First-principles data

## monoclinic Mg2V3O8 (space group C2/m, monoclinic), -3% biaxial strain in the (001) plane
HSE06 results
net magnetization: 0.1 μB per atom

## Fe3C (space group P6322), -2.25% biaxial strain in the (0001) plane
LDA results
net magnetization: 1.3 μB per atom
measured: unstrained Fe3C (cementite, Pnma): saturation moment per atom = 1.2 μB (291 K, average per Fe atom at 18 C)

## tetragonal IrCoAl2 (space group P4/mmm, tetragonal), on the lattice of IrCoGa2
r2SCAN+SOC results
net magnetization: 0.1 μB per atom

## τ-MnAl (space group P4/mmm)
PBEsol results
net magnetization: 1.1 μB per atom

## tetragonal MnFe2PtNi2 (space group P4mm, tetragonal)
LDA results
remark: doubtful
net magnetization: 0.0 μB per atom

## tetragonal CaNiO2 (space group P4/mmm, tetragonal), at 8 GPa
r2SCAN-L results
remark: doubtful
net magnetization: 0.1 μB per atom

## Ti6Co5Ir (space group Immm), +1% uniaxial strain along [010]
r2SCAN results
net magnetization: 0.4 μB per atom

## orthorhombic MnFePtNi (space group Pmmm, orthorhombic)
PBEsol results
net magnetization: 0.0 μB per atom

## trigonal BaMn2F6 (space group P-31m, trigonal), spins parallel
B3PW91 results
net magnetization: 1.1 μB per atom

## monoclinic Fe2Pt6CuAg (space group Cm, monoclinic)
LDA results
net magnetization: 0.8 μB per atom

## orthorhombic IrNO2F6 (space group Cmmm, orthorhombic)
LDA results
net magnetization: 0.2 μB per atom

## tetragonal ScMnRh2 (space group P4/mmm, tetragonal)
PBEsol results
net magnetization: 1.1 μB per atom

## orthorhombic MnFe3Ni8 (space group Fmmm, orthorhombic), +3% shear strain between [001] and [010]
PBEsol results
net magnetization: 1.3 μB per atom

## cubic CrGa (space group Pm-3m, cubic)
MS0 results
net magnetization: 0.0 μB per atom

## Ca2CoI6 (space group P-31m), at 1 GPa
r2SCAN+rVV10 results
net magnetization: 0.3 μB per atom

## tetragonal CrCoPt6 (space group P4mm, tetragonal), +1% biaxial strain in the (001) plane
HSE06 results
net magnetization: 0.0 μB per atom